According to rev-vdW-DF2, Pd₂SrSiP (space group I4mm) has a density of states N(E) averaged over approximately EF ± 0.2 eV of 0.454 states/eV per atom. At the LDA level, InCu₃ (space group Pm-3m) shows a density of states N(E) averaged over approximately EF ± 0.2 eV of 0.280 states/eV per atom and a mean Fermi velocity ⟨vF⟩ of 11.58 10⁵ m/s. At the LDA level, Al₂AgRu₃Ti₂ (space group I-4m2) shows a density of states N(E) averaged over approximately EF ± 0.2 eV of 0.412 states/eV per atom. According to r²SCAN, BiPb₂Sr (space group P4/mmm) has a density of states N(E) averaged over approximately EF ± 0.2 eV of 0.567 states/eV per atom. According to rev-vdW-DF2, ZnRh₂Zr (space group Fm-3m) has a density of states N(E) averaged over approximately EF ± 0.2 eV of 0.246 states/eV per atom and a mean Fermi velocity ⟨vF⟩ of 4.649 10⁵ m/s. At the HSE12s level, GaTaY (space group P4/nmm) (at the lattice parameters of ScTaGa) shows a density of states N(E) averaged over approximately EF ± 0.2 eV of 0.508 states/eV per atom. According to PBEsol, FeB-type TiSi (space group Pnma) (+1% biaxial strain in the (001) plane) has a density of states N(E) averaged over approximately EF ± 0.2 eV of 0.300 states/eV per atom, an E(ε) − E(0) of 2.947 meV per atom and a mean in-plane normal stress in the tension-positive convention of 3.221 GPa. At the HSEsol+SOC level, PtPdGeSi (space group Pmn21) (on the lattice of PtNiGeSi) shows a density of states N(E) averaged over approximately EF ± 0.2 eV of 0.199 states/eV per atom. At the PBEsol level, Zn₂Ag₂Eu (space group I4/mmm) shows a density of states N(E) averaged over approximately EF ± 0.2 eV of 1.050 states/eV per atom, a spin polarization around the Fermi energy of 52.47 % and a maximum site-projected spin moment of 6.810 Bohr magnetons. At the SCAN level, Ru₃W₅ (space group Cmmm) shows a density of states N(E) averaged over approximately EF ± 0.2 eV of 0.504 states/eV per atom. According to rVV10, PbSnGe₂Te₆ (space group P312) (-0.5% (0001) biaxial strain) has a density of states N(E) averaged over approximately EF ± 0.2 eV of 0.465 states/eV per atom, an E(ε) − E(0) of 0.282 meV per atom and a mean in-plane normal stress in the tension-positive convention of -0.296 GPa. According to r2SCAN-L, L12 trinickel silicide has a density of states N(E) averaged over approximately EF ± 0.2 eV of 0.581 states/eV per atom and a mean Fermi velocity ⟨vF⟩ of 1.483 10⁵ m/s. At the HSE12s level, PtRh₂Mo₃ (space group P4/mmm) (at the lattice parameters of V₃Rh₂Pt) shows a density of states N(E) averaged over approximately EF ± 0.2 eV of 0.341 states/eV per atom. According to MS-B86bl, B19 PtNb has a density of states N(E) averaged over approximately EF ± 0.2 eV of 0.832 states/eV per atom and a mean Fermi velocity ⟨vF⟩ of 4.090 10⁵ m/s. According to WC, CuPdYMg (space group F-43m) has a density of states N(E) averaged over approximately EF ± 0.2 eV of 0.634 states/eV per atom and a mean Fermi velocity ⟨vF⟩ of 5.842 10⁵ m/s. At the PBEsol level, VCdInBr₆ (space group P312) (at the lattice parameters of InMnVBr₆) shows a density of states N(E) averaged over approximately EF ± 0.2 eV of 0.618 states/eV per atom, a spin polarization around the Fermi energy of 98.75 % and a maximum site-projected spin moment of 1.942 Bohr magnetons. According to rMS-RPBEl, PdCuNiSn2 (space group P3m1) has a density of states N(E) averaged over approximately EF ± 0.2 eV of 0.342 states/eV per atom. At the HSE06 level, SiPdGe (space group P-62m) shows a density of states N(E) averaged over approximately EF ± 0.2 eV of 0.408 states/eV per atom. According to vdW-DF3-opt2, AuRuZrSc (space group P4mm) has a density of states N(E) averaged over approximately EF ± 0.2 eV of 0.837 states/eV per atom. According to PBEsol, TiAl3-type Ni₃Ta (-3.6% (001) biaxial strain) has a density of states N(E) averaged over approximately EF ± 0.2 eV of 0.374 states/eV per atom, a mean Fermi velocity ⟨vF⟩ of 4.456 10⁵ m/s, an E(ε) − E(0) of 41.25 meV per atom and a mean in-plane normal stress in the tension-positive convention of -16.29 GPa. According to SCAN, RuTa₂ (space group I4/mcm) has a density of states N(E) averaged over approximately EF ± 0.2 eV of 0.885 states/eV per atom. At the rev-vdW-DF2 level, ZrAuCuIn (space group F-43m) (on the lattice of ZrIrCuIn) shows a density of states N(E) averaged over approximately EF ± 0.2 eV of 0.347 states/eV per atom and a mean Fermi velocity ⟨vF⟩ of 6.597 10⁵ m/s. At the rev-vdW-DF2 level, tantalum monoboride (space group Cmcm) shows a density of states N(E) averaged over approximately EF ± 0.2 eV of 0.214 states/eV per atom and a mean Fermi velocity ⟨vF⟩ of 6.448 10⁵ m/s. At the r²SCAN level, Al₅Nb₃As (space group C2) shows a density of states N(E) averaged over approximately EF ± 0.2 eV of 0.311 states/eV per atom. At the HSE06 level, Pd₃Si₂ (space group R-3m) (+1.2% (0001) biaxial strain) shows a density of states N(E) averaged over approximately EF ± 0.2 eV of 0.311 states/eV per atom and a mean in-plane normal stress in the tension-positive convention of 2.697 GPa. At the LAK level, W₄VTa₃ (space group P4/mmm) shows a density of states N(E) averaged over approximately EF ± 0.2 eV of 0.810 states/eV per atom. At the HSE06 level, TlPd5As (space group P4/mmm) shows a density of states N(E) averaged over approximately EF ± 0.2 eV of 0.133 states/eV per atom. At the PBEsol level, InCu₂ (space group Cmcm) (P = 2 GPa) shows a density of states N(E) averaged over approximately EF ± 0.2 eV of 0.279 states/eV per atom. According to PBEsol, barium antimonate (space group P4/mmm) has a density of states N(E) averaged over approximately EF ± 0.2 eV of 0.255 states/eV per atom. At the r²SCAN level, SnGe₄C (space group I-4m2) (+1.5% equibiaxial strain in (001), other strain components zero) (remark: doubtful: the average over energy may be far from the value at the Fermi level itself, and can even change the other way) shows a density of states N(E) averaged over approximately EF ± 0.2 eV of 0.171 states/eV per atom. According to vdW-DF-cx, ordered Sn₀.₂Ge₀.₈ (space group Imma) has a density of states N(E) averaged over approximately EF ± 0.2 eV of 0.048 states/eV per atom. At the HISS level, AlPt₂Lu₂ (space group Immm) shows a density of states N(E) averaged over approximately EF ± 0.2 eV of 0.404 states/eV per atom.